DFT results

Q: What does HSE06 hybrid DFT give for a neutral Li vacancy in NaLi2LaBi2 [C2/m] (24-atom cell, from the pure elements) (remark: doubtful: it includes the strain energy of another functional's geometry)?
A: The defect formation energy is 1.49 eV.

Q: What does optB88-vdW give for Fe_Ir in intermetallic HfIrRhSn [No. 119] (20% Fe) (remark: doubtful: the average over energy may be far from the value at the Fermi level itself, and can even change the other way)?
A: The density of states within about 0.4 eV of the Fermi energy is 0.400 states/eV per atom.

Task: estimate the HISS result for intermetallic La₂ScPt₄Ga₃ [No. 115].
Answer: density of states within about 0.4 eV of the Fermi energy 0.501 states/eV per atom

Q: What does DFT (PBEsol) give for Ga₃InPd₈Sc₂Zn₂ [No. 71]?
A: The atomic volume is 15.2 A^3/atom.

Task: estimate the rMS-RPBEl result for Ti₃VMoC₅ (titanium vanadium molybdenum carbide) [No. 8].
Answer: density of states within about 0.4 eV of the Fermi energy 0.347 states/eV per atom

Task: estimate the DFT (PBEsol) result for neutral Vac_Cs in intermetallic Cs₂MgCdBi₂ [No. 115] (24-atom cell, from the pure elements).
Answer: defect formation energy 1.56 eV

Task: estimate the DFT (PBEsol) result for the (110) surface plane of Rb₂NaRuF₆ (rubidium sodium ruthenium fluoride) [No. 225] (12.0 Å film).
Answer: net magnetization 0.10 μB per atom

Q: What does HSE06 hybrid DFT give for Pb_Cu in stannite Cu₂HgSe₄Sn (1 in 8) (remark: doubtful: it includes the strain energy of another functional's geometry)?
A: The substitution energy is 1.29 eV.

Task: estimate the DFT-LDA result for Hf2TaGe2 [P4/mbm].
Answer: density of states within about 0.4 eV of the Fermi energy 0.456 states/eV per atom

Task: estimate the DFT-LDA result for intermetallic WPd₄(001) [No. 87] (7.6 Å film) (remark: doubtful: it includes the strain energy of another functional's geometry).
Answer: surface energy σ 2.64 J/m^2

Q: What does MS-PBEl give for CeAl₂Ge₂ (cerium aluminum germanide) [No. 164]?
A: The density of states within about 0.2 eV of the Fermi energy is 0.982 states/eV per atom, the spin polarization around the Fermi energy is 67.41 % and the largest on-site spin moment is 0.904 μ_B.

Task: estimate the HSE06 hybrid DFT result for the (100) surface of Cd4ZnS4Te [I-4m2] (8.3 Å film).
Answer: conduction band minimum below the vacuum level 3.82 eV